hydroxylated (-111) face of monoclinic-phase HfO2 with singly coordinated OH at 2.3 nm⁻² and bridging OH at 2.3 nm⁻², band of the bend of OH bonded to two Hf (the higher in wavenumber of 2 such; 3 modes per cell) at the reacting site before the step O-H* + TiCl4 → O-TiCl3* + HCl, 1.3 nm² cell; r²SCAN+rVV10 (remark: such values missed their lab check in r2SCAN+rVV10); ω_harm (intensity-weighted mean): 1082 cm-1; harmonic freq. (deuterated, H → D): 784 cm-1
p(2×2)-O on Ir(111) at a quarter monolayer in fcc hollows, band of the wag of CH2 bonded to C and Ir (one mode per cell) at the reacting site after the step Ru(EtCp)2 → C14H17Ru* + H* (Ru(EtCp)2 dissociates at a C-H bond of an ethyl's CH3), 1.0 nm² cell; GGA-PBEsol (remark: such values missed their lab check in r2SCAN+rVV10; the product may have lower forms); band position (harmonic approximation): 1076 cm-1
4H-carborundum, Cl_C–Si_C, 4H polytype, charge +2, Cs symmetry, local vibrational mode: the highest of 2, in a phonon gap; PBEsol at r²SCAN's lattice (remark: its lab check passed, but had no case like this); harmonic wavenumber ν̃: 678 cm-1
OH-terminated α-cristobalite SiO2(101) with 4.9 single Si-OH groups per nm², band of the skeletal bend at C bonded to O and Ru (mixed with the skeletal bend at Ru bonded to six C and O; bend of OH bonded to Ru and Si; the 3rd highest in wavenumber of 3 such; one mode per cell) at the reacting site after the step Ru(chd)(CO)3 → Ru(chd)(CO)2* + CO (chd = 1,3-cyclohexadiene), 1.6 nm² cell; GGA-PBEsol (remark: such values missed their lab check in r2SCAN+rVV10; the product may have lower forms; less sure, as it couples to atoms that were held); band position (harmonic approximation): 434 cm-1
bare Ru(0001) surface, band of the rock of CH3 bonded to O (2 modes per cell) at the reacting site before the step OMe* → H2C=O* + H* (earlier: OMe is adsorbed alone), 1.0 nm² cell; GGA-PBEsol (remark: such values missed their lab check in r2SCAN+rVV10); ω_harm (intensity-weighted mean): 1106 cm-1
hydroxylated α-Al2O3(0001) with a bridging OH density of 15.3 nm⁻², band of the bend of OH bonded to two Al (the highest in wavenumber of 3 such; one mode per cell) at the reacting site after the step O-H* + (O)2MoF4* → (O)3MoF3* + HF (earlier: MoF6 binds at O-H and loses F as HF, then the grafted group loses F as HF to another O-H), 1.4 nm² cell; rev-vdW-DF2 (remark: such values missed their lab check in r2SCAN+rVV10; the product may have lower forms); band position (harmonic approximation): 1039 cm-1
wurtzite gallium(III) nitride, B_Ga–Li_Ga, charge -1, C1 symmetry, local vibrational mode: the 7th highest of 9, in a phonon gap; r²SCAN (remark: its lab check passed, but had no case like this); harmonic wavenumber ν̃: 411 cm-1; harmonic frequency with ⁶Li replacing ⁷Li at the defect's Li site: 418 cm-1
w-aluminium nitride, C_Al defect, charge 0, Cs symmetry, local vibrational mode: the 3rd highest of 3, mostly of atoms other than the defect's C, in a phonon gap; PBEsol at r²SCAN's lattice (remark: its lab check passed, but had no case like this); harmonic wavenumber ν̃: 577 cm-1
β-Si3N4(10-10) with 4.5 NH2 and 4.5 NH per nm², band of the rock of NH2 bonded to Si (2 modes per cell) at the reacting site before the step N-H* + SiMe3(NMe2) → N-SiMe3* + HNMe2, 1.3 nm² cell; GGA-PBEsol (remark: such values missed their lab check in r2SCAN+rVV10); ω_harm (intensity-weighted mean): 922 cm-1
hexagonal lanthanum(III) oxide, N_O defect, charge +4, at a 4-fold site of O, C1 but nearly Cs symmetry, local vibrational mode: the 3rd highest of 3, mostly of atoms other than the defect's N; r²SCAN (remark: its lab check passed, but had no case like this); harmonic wavenumber ν̃: 648 cm-1; localised-mode wavenumber in the harmonic approximation for ¹⁵N rather than ¹⁴N on the defect's N site: 647 cm-1
hafnium orthosilicate [#141], P_Si–V_O, charge -3, C1 symmetry, local vibrational mode: the only one, mainly a stretch of O-P, in a phonon gap; HSE06 at r²SCAN's lattice (remark: its lab check passed, but had no case like this; may lie within the host's longitudinal optical band); harmonic wavenumber ν̃: 722 cm-1
bare Cu(100), band of the antisymmetric C-H stretch of CH3 bonded to N (2 modes per cell) at the reacting site after the step SiMe3(NMe2) → SiMe3* + NMe2*, 1.0 nm² cell; r²SCAN+rVV10 (remark: such values missed their lab check in r2SCAN+rVV10; the product may have lower forms); ω_harm (intensity-weighted mean): 2990 cm-1; 0→1 transition wavenumber (Morse oscillator estimate): 2837 cm-1; harmonic freq. (deuterated, H → D): 2215 cm-1
zinc-blende ZnTe, P_Te–H_i, charge 0, C3v symmetry, local vibrational mode: the 3rd highest of 7 found about its light atoms, 2-fold degenerate; HSE06 at r²SCAN's lattice (remark: the defect has a further local mode, which wasn't calculated); ω_harm (64-site cell, 1 k-point): 323 cm-1
Si(001)-(2×1) surface terminated with hydrogen except at the reaction site, band of the antisymmetric Si-C stretch of C bonded to four Si (mixed with the rock of SiH2 bonded to C and Cl; the higher in wavenumber of 2 such; one mode per cell) at the reacting site after the step SiH2Cl2(g) → SiH2Cl* + Cl* (at the two atoms of one dimer (bare Si and bare C)), 2.4 nm² cell; rev-vdW-DF2 (remark: the product may have lower forms); band position (harmonic approximation): 617 cm-1
monoclinic zirconium oxide [#14], O_i–O_i, charge +1, at a 3-fold site of O, C1 symmetry, local vibrational mode: the highest of 2, mainly a stretch of O-O; RPBE at r²SCAN's lattice (remark: its lab check passed, but had no case like this); harmonic wavenumber ν̃: 901 cm-1
bare Mo(110) surface, band of the C-H stretch of CH bonded to two C and Co (the higher in wavenumber of 2 such; 3 modes per cell) at the reacting site after the step CoCp(CO)2 → Co(C5H5)(CO)* + CO*, 1.1 nm² cell; r²SCAN+rVV10 (remark: such values missed their lab check in r2SCAN+rVV10; the product may have lower forms); ω_harm (intensity-weighted mean): 3233 cm-1; 0→1 transition wavenumber (Morse oscillator estimate): 3108 cm-1; harmonic freq. (deuterated, H → D): 2403 cm-1
zinc-blende indium(III) phosphide, O_P–O_P, charge +2, C2v symmetry, local vibrational mode: the highest of 6, shared by the defect's O and O; HSE06 at r²SCAN's lattice (remark: the structure may be metastable in r2SCAN); ω_harm (64-site cell, 1 k-point): 434 cm-1
H-saturated Ge(100)-2×1 (two H per dimer, one on each Ge), band of the umbrella of CH3 bonded to N (one mode per cell) at the reacting site after the step Ge-H* + Hf(NEtMe)4 → Ge-NEtMe* + HfH(NEtMe)3, 1.3 nm² cell; rev-vdW-DF2 (remark: the product may have lower forms); band position (harmonic approximation): 1396 cm-1
zirconium orthosilicate [#141], V_Zr–H_i, charge -1, C1 symmetry, local vibrational mode: the highest of 3, mainly a stretch of O-H; PBEsol at r²SCAN's lattice; harmonic wavenumber ν̃: 3313 cm-1
amorphous InGaZnO4 with 6.9 OH/nm², band of the Ga-O stretch of OH bonded to Ga and In (one mode per cell) at the reacting site after the step O-MoO2Cl* + H2O → O-MoO2(OH)* + HCl (earlier: MoO2Cl2 binds at O-H and loses Cl as HCl), 1.2 nm² cell; rev-vdW-DF2 (remark: such values missed their lab check in r2SCAN+rVV10; one small patch, and a learned potential made the glass; the product may have lower forms); band position (harmonic approximation): 517 cm-1
hafnium zirconate [#7], C_O–N_O, polar orthorhombic phase, Hf and Zr in alternate (001) planes, charge +3, at a 4-fold site of O and a 3-fold site of O, C1 symmetry, local vibrational mode: the 3rd highest of 3; PBEsol at r²SCAN's lattice (remark: its lab check passed, but had no case like this; the structure may be metastable in r2SCAN; may lie within the host's longitudinal optical band); harmonic wavenumber ν̃: 797 cm-1